Simulation summary

| Formula | Symmetry | Case | Method | Result |
|---|---|---|---|---|
| AlB2-type TaB2 | P6/mmm | Se substituting for B, 1 in 16 | AM05 | electronic density of states near the Fermi level (within about 0.4 eV) 0.360 states/eV per atom |
| TiTa<sub>3</sub>Co<sub>8</sub> | P-4m2 | neutral Ti on the Ta site (TiTa) (next to 12 Co and 4 Ta), supercell of 24 atoms | PBEsol | electronic density of states near the Fermi level (within about 0.4 eV) 1.409 states/eV per atom; spin polarization near the Fermi level -11.77 %; net spin magnetisation per cell 5.235 μ_B; largest atomic spin magnetic moment 0.381 μ_B |
| HfPtNiZn | F-43m | neutral Zn-on-Pt antisite, 32-atom cell | LDA | electronic density of states near the Fermi level (within about 0.4 eV) 0.571 states/eV per atom |
| Sr2Ca6RhAg | Fm-3m | Ba substituting for Sr, 1 in 8 | SG4 | electronic density of states near the Fermi level (within about 0.4 eV) 0.798 states/eV per atom |